amorphous In-Zn oxide (In:Zn = 2:1), In atom (bonded to 5 O and 1 H; to 6 O without the defect; 1.97 Å from the defect) at interstitial H (charge -1; as H on metal; nearest metals In at 1.9 Å, In at 2.0 Å, In at 2.2 Å, In at 3.0 Å and Zn at 3.3 Å) / r2SCAN meta-GGA (remark: not checked against measurements; a learned potential made the glass; usually not the lowest form at this charge; includes a lasting rearrangement of the glass; without the cell's charged background, about 0.2 eV higher per unit of positive charge; with the core hole its sign may differ) / initial-state In 1s core-level shift (CLS) from the mean In binding energy in the defect-free film 0.13 eV / In 1s BE shift (initial state only, same atom, defective minus pristine) 0.29 eV
In-Ga-Zn oxide (amorphous, 1:1:4 metal atomic ratio), In atom (bonded to 5 O; 3.80 Å from the defect) at an O vacancy with one H 4.2 Å away (charge -1; as H on metal; the missing O was bonded to 1 In and 3 Zn; the metals nearest to the vacant site are Ga at 1.5 Å, In at 1.8 Å, Zn at 2.5 Å, Zn at 2.6 Å and Zn at 3.3 Å) / r2SCAN meta-GGA (remark: not checked against measurements; a learned potential made the glass; metals trap two of the electrons, and in HSE06 such forms are almost never as stable as charge +1; without the cell's charged background, about 0.2 eV higher per unit of positive charge; with the core hole its sign may differ) / initial-state In 1s core-level shift (CLS) from the mean In binding energy in the defect-free film -0.29 eV / In 1s BE shift (initial state only, same atom, defective minus pristine) -0.14 eV
In-Ga-Zn oxide (amorphous, 3:1:1 metal atomic ratio), In atom (bonded to 6 O; 2.58 Å from the defect) at interstitial H (charge -1; as a hydroxyl; nearest metals Ga at 2.5 Å, In at 2.6 Å, In at 2.6 Å, Ga at 2.6 Å and In at 3.1 Å) / r2SCAN meta-GGA (remark: not checked against measurements; a learned potential made the glass; metals trap two of the electrons, and in HSE06 such forms are almost never as stable as charge +1; without the cell's charged background, about 0.2 eV higher per unit of positive charge; with the core hole its sign may differ) / initial-state In 1s core-level shift (CLS) from the mean In binding energy in the defect-free film -0.13 eV / In 1s BE shift (initial state only, same atom, defective minus pristine) -0.09 eV
In-Ga-Zn oxide (amorphous, 1:2:1 metal atomic ratio), In atom (bonded to 5 O; 3.81 Å from the defect) at interstitial H (charge -1; as a hydroxyl; nearest metals Ga at 2.3 Å, Ga at 2.3 Å, Zn at 2.8 Å, Zn at 3.0 Å and In at 3.0 Å) / r2SCAN meta-GGA (remark: not checked against measurements; a learned potential made the glass; metals trap two of the electrons, and in HSE06 such forms are almost never as stable as charge +1; includes a lasting rearrangement of the glass; without the cell's charged background, about 0.2 eV higher per unit of positive charge; with the core hole its sign may differ) / initial-state In 1s core-level shift (CLS) from the mean In binding energy in the defect-free film -0.06 eV / In 1s BE shift (initial state only, same atom, defective minus pristine) -0.29 eV